Calculated properties

TiNiGe half-Heusler | HSEsol (remark: without LO-TO splitting) | highest Γ-point phonon frequency 299 cm⁻¹
Rb2Na2Pb4SbAs3 (space group Cm), +1% biaxial strain in the (001) plane | MS0 | theoretical E_g (direct) 0.653 eV
ZrHfCu (space group I4mm) | r²SCAN | near-Fermi-level density of states (DOS, window half-width ≈ 0.2 eV) 0.504 states/eV per atom | ⟨v_F⟩ 3.863 10⁵ m/s | total energy with respect to the P4/nmm structure -2.59 meV per atom
KAlSeS (space group P-1), ordered, space group P-1, 43% unlike pairs | HSE | density 2.503 g/cm3 | average nearest-neighbor distance ⟨d_NN⟩ 2.540 angstrom | a-axis length 7.649 angstrom | cell parameter along the b axis 7.656 angstrom | cell length c 8.221 angstrom
CuCoCl3Br (space group P1) | GGA-PBEsol | volume per atom 25.0 A^3/atom
PbTi3O7 (space group P21/m), +3% [010] uniaxial strain | GFN1-xTB (tight binding) | volume per atom 10.8 A^3/atom
Ge7S2SeTe4 (space group R3m), +0.8% biaxial strain in the (0001) plane | SevenNet-l3i5 (machine-learned potential) | volume per atom 25.7 A^3/atom
Cd3Sn2SeTe4 (space group Imm2), in the unit cell of Pb3Sn2SeTe4 | r²SCAN | average nearest-neighbor distance ⟨d_NN⟩ 2.944 angstrom | average distance from the Cd site to its 6 nearest neighbors 3.215 angstrom
C14H14I2N2OZn (space group P-1) | r2SCAN+D3(BJ)-ATM | formation energy from the elements -0.21 eV atom⁻¹
Fe2AgIn3 (space group P4/mmm) | HSE (remark: doubtful: it relaxed to a cell whose proportions differ from the given one's by over 8%; without LO-TO splitting) | highest Γ-point phonon frequency 178 cm⁻¹
Cu2HgPbS3Se (space group Cc) | PET-OMAD-S (machine-learned potential) | Hill-averaged shear modulus G_H 15.97 GPa | Hill-averaged Young's modulus 44.04 GPa | frequency of the highest optical mode at Γ in the computed cell 292.8 cm⁻¹ | ΔE vs. Cm order 3.118 meV per atom | ν_H 0.379 | v_L (polycrystal) 3.525 km s⁻¹
Y2SeO6 (space group I-42m), on the lattice of Y2SO6 | r²SCAN | theoretical E_g (direct) 4.782 eV
Ca2PbO3 (space group P-3m1) | DFT-LDA | volume per atom 14.3 A^3/atom
Li2CdGeTe4 (space group I-42m) | HSE | theoretical band-gap energy 1.53 eV
ScIn3Se4Te2 (space group Cm), on the lattice of ScSb3Se4Te2 | HSE06+D3(BJ) | theoretical band-gap energy 0.62 eV
Cd2Hg2ZnTe5 (space group I-4m2) | MACE-MPA-0 (machine-learned potential) | compression modulus 37 GPa